{"compound": "BuSH adsorbed on α-cristobalite SiO2(101) with 2.4 OSiMe3 and 2.4 OH per nm²", "system": "molecularly adsorbed at 0.61 per nm²", "method": "HSE06-D3//r2SCAN+rVV10", "remark": "not checked against measurements; distant slab atoms move, so it may depend on the cell's size; one of several forms of this termination", "adsorption energy (negative if bound) [eV]": -0.63}
{"compound": "amorphous In-Zn oxide (In:Zn = 2:1)", "system": "Zn atom (bonded to 4 O; 3.45 Å from the defect) at an O vacancy (charge 0; the missing O was bonded to 2 In and 2 Zn; nearest metals In at 1.7 Å, Zn at 2.2 Å, In at 2.4 Å, Zn at 2.6 Å and Zn at 3.3 Å)", "method": "r2SCAN", "remark": "not checked against measurements; a learned potential made the glass; with the core hole its sign may differ", "initial-state Zn 1s binding-energy shift (relative to its element's mean in the defect-free film) [eV]": -0.10, "initial-state Zn 1s binding-energy shift (relative to the same atom without the defect) [eV]": -0.01}